Computed values

Calculations on the (11-20) facet of trigonal CoAl2 (P-3m1, no. 164) (6.9 Å thick film) with CHGNet 0.3.0 (machine-learned potential) yield a surface energy γ of 1.28 J/m2.

With r2SCAN meta-GGA, we obtain for the (100) surface of D022 VAl3 (I4/mmm) (7.5 Å film) a surface energy γ of 2.11 J/m2.